Simulation summary

| formula | space group | functional | remark | RbGa3–CsGa3 mixing energy (I-4m2 endmembers as reference) [meV atom⁻¹] |
|---|---|---|---|---|
| Cs-Rb-Ga compound CsRb2Ga9 | I-4m2, No. 119 | GGA-PBEsol | doubtful: it includes the strain energy of another functional's geometry | 2.480 |